First-principles data

Al5InGa2Sb2As6 (Pm), +2% uniaxial strain along [010]; PBEsol; effective mass of electrons: 0.07 m₀